Crystal, Symmetry, Case, Method, Remark, Voronoi spin population of the atom [electrons], s-orbital spin population in the atom's PAW sphere [electrons], N_p↑ − N_p↓ in the atom's PAW sphere [electrons], Atomic d spin population ρ_d (PAW sphere) [electrons]
diamond cubic elemental silicon, -, "Ta interstitial (Ta_i), charge +1, spin 1, about C3v symmetry, nucleus: Si with 4 Si at 2.33 to 2.36 Å, 4.82 Å from the atom with the most spin, mean of 3 alike", hybrid DFT (HSE06), the ground state is unsure; sensitive to the k-mesh, 0.025, 0.004, 0.008, 0.002
4H-carborundum, "P6_3mc, hexagonal", "O–P defect pair (O_i–P_Si), 4H polytype, charge 0, spin 1/2, on the hexagonal site of Si, about Cs symmetry, nucleus: Si with 4 C at 1.88 to 1.90 Å, 2.71 Å from the atom with the most spin, mean of 2 alike", hybrid DFT (HSE06), this charge is never the stable one, 0.045, 0.004, 0.001, 0.010